Simulation summary

[HSE06 with spin-orbit coupling] PbSe2 (I4/mcm): HSE06 band gap reduction due to spin-orbit coupling = 0.13 eV
[HSE06 with spin-orbit coupling] half-Heusler YPtBi: HSE06 band gap reduction due to spin-orbit coupling = 0.00 eV
[HSE06 with spin-orbit coupling] Tl3Te2S4 (C2/c): HSE06 band gap reduction due to spin-orbit coupling = 0.00 eV
[HSE06 with spin-orbit coupling] Au3InBi2 (R-3m): HSE06 band gap reduction due to spin-orbit coupling = 0.00 eV
[HSE06 with spin-orbit coupling] SrNi2Sb2 (I4/mmm): HSE06 band gap reduction due to spin-orbit coupling = 0.00 eV
[HSE06 with spin-orbit coupling] Sn3Bi2Sb6 (R-3m): HSE06 band gap reduction due to spin-orbit coupling = 0.00 eV
[HSE06 with spin-orbit coupling] Au2Bi3 (P63/mmc): HSE06 band gap reduction due to spin-orbit coupling = 0.00 eV
[HSE06 with spin-orbit coupling] AgCu3In4Te8 (P1): HSE06 band gap reduction due to spin-orbit coupling = 0.25 eV